compound, system, functional, remark, C_Q(¹⁷O) [MHz]
amorphous InGaZnO4 of low density (5.24 g/cm³), "O atom (bonded to 1 Ga and 2 Zn; 2.71 Å from the defect) at interstitial H (charge -1; as H on metal; nearest metals In at 1.8 Å, Zn at 2.0 Å, Zn at 2.4 Å, Zn at 2.5 Å and In at 3.2 Å)", LAK on r2SCAN geometries, such values missed their lab check; a learned potential made the glass; usually not the lowest form at this charge, 4.28